DFT results

α-Al2O3 (space group R-3c, #167), pair made of Mg replacing Al and H in an interstitial position, charge +2, C1 symmetry, local vibrational mode: the highest of 3, mainly a stretch of O-H; DFT (r2SCAN) (remark: rough, as the stretch pulls hard on its neighbours); harmonic wavenumber: 3133 cm-1; harmonic wavenumber (D in place of the defect's H): 2285 cm-1; harmonic wavenumber (¹⁸O in place of ¹⁶O at an O 1.00 Å from the defect's H): 3122 cm-1
an isolated pair of neutral As and I atoms, lowest electronic state found, relative to the separate atoms; scalar-relativistic Hartree-Fock (remark: not checked against measurements); interaction energy (0.7 Å apart): 864.5 eV; interaction energy (0.8 Å apart): 528.4 eV; interaction energy (0.9 Å apart): 326.3 eV; interaction energy (1 Å apart): 208.0 eV; interaction energy (1.1 Å apart): 137.2 eV; interaction energy (1.2 Å apart): 92.75 eV
hexagonal Ru6Nb7B8 (space group P6/m, #175), r²SCAN geometry; DFT (PBEsol); product ρλ of resistivity and mean free path (constant mean free path, along a): 38.9 ×10⁻¹⁶ Ω m²; product ρλ of resistivity and mean free path (constant mean free path, along c): 12.0 ×10⁻¹⁶ Ω m²; product ρλ of resistivity and mean free path (constant mean free path, from the conductivity's mean over directions): 22.3 ×10⁻¹⁶ Ω m²
gas-phase formation of MoO(SiCl3)Cl3 and SiCl4 from MoOCl4 and Si2Cl6 by silylation; r2SCAN-D4//ωB97X-D3(BJ) (remark: not checked against measurements); reaction enthalpy at 298 K: -32.1 kJ/mol
gaseous Se(SiH3)2, name: bis(silyl)selenium; ωB97M-V//ωB97X-D3(BJ); change in the cation's energy on relaxing from the neutral's geometry: -0.34 eV
reactant complex of the gas-phase reaction HfCpCl3 + Si(OH)(NH2)3 → Hf(OSi(NH2)3)Cl3 + CpH, singlet; second reactant: a molecular model of a silanol on nitride; surface modeled: silicon nitride; ωB97X-D3(BJ); H-C distance (bond that the reaction forms): 2.98 Å; H-C Mayer bond order (bond that the reaction forms): 0.00
GaAs, C replacing As, defects of charge -1 at 1 × 10²⁰ cm⁻³, no scattering by free electrons or holes; HSE06 (partly with r2SCAN force constants) + T-matrix and Boltzmann transport (remark: the same calculation in r2SCAN missed its lab check on dopants that give free carriers; the defect's scattering is probably a little low); lattice thermal conductivity at 300 K (with only the defect's force-constant change): 35.4 W/(m K)
dissociative attachment (e + Te(SiH3) → SiH3⁻ + Te, gas phase); CCSD(T)//ωB97X-D3(BJ) (remark: not checked against measurements); thermochemical threshold energy at 0 K: 1.19 eV